Formula, Symmetry, Case, Method, Formation enthalpy [eV atom⁻¹], lab value
TiMoN₂, "Pmmn, no. 59", -, HSE06, -1.10, -
ZrZn₂Ga, "P4/mmm, no. 123", -, r2SCAN, -0.47, -
RbGd₂CuSe₄, "Cmcm, no. 63", -, r2SCAN, -1.74, -
scheelite-type lanthanum orthoarsenate, -, -, r2SCAN, -2.60, LaAsO4 (P21/c): formation enthalpy = -1556.9 kJ/mol (298 K)
MgGe₄O₉, "P321, no. 150", -, r2SCAN, -1.82, -
SrPdSi, P213, -, r2SCAN, -0.81, -
NiInO₃, "Pnma, no. 62", -, r2SCAN, -1.41, -
Nd₂AlGe₆, "C2/m, no. 12", -, r2SCAN, -0.49, -
Cu₃₁P, "Pm-3m, no. 221", spin-paired calculation, r2SCAN, 0.00, -
ErAsO₄, "I4₁/amd, no. 141", -, r2SCAN, -2.63, -
Mg₁₆S₁₅Br, "I-43m, no. 217", -, PBEsol, -1.34, -
Bi₂OSe₂, "P4/nmm, no. 129", -, rev-vdW-DF2, -0.69, -
PbBiS2F, P4/nmm, -, r²SCAN+rVV10, -1.14, -
YInTe₂, "R-3m, no. 166", -, r²SCAN+rVV10, -1.14, -
Sc₅Sb₄Se, "I4/m, no. 87", -, r²SCAN+rVV10, -1.28, -
strontium tantalum gallium silicate, "P321, no. 150", -, r²SCAN+rVV10, -2.97, -